Calculated properties

According to RPBE//rev-vdW-DF2, the bond-breaking step that turns adsorbed AlClF2 into adsorbed AlF2 plus chlorine adatom on Al/Ru-terminated RuAl(110) has an activation energy from the adsorbed reactant of 0.15 eV and a transition-state energy relative to the gas-phase reactant of -1.02 eV.

At the r²SCAN+rVV10 level, the reaction Hf(CO)* + 4 F* → HfF4(CO)(g) at the added Hf atom (originally bonded to 6 F) on HfF4(100) with one added HfF4 unit (1.52 nm² cell) (remark: not checked against measurements) shows a desorption energy of the volatile etch product of 2.31 eV.